Calculated properties

r²SCAN run on orthorhombic Ti2PdC in Cmcm finished: resistivity times mean free path along worst axis = 25.2 ×10⁻¹⁶ Ω m²
r2SCAN + SOC run on orthorhombic RbPbAuS2 in Cmme finished: valence spin splitting = 0.00 meV, valence spin splitting coefficient α = 0.00 eV Å, conduction spin splitting = 0.00 meV, conduction spin splitting coefficient α = 0.00 eV Å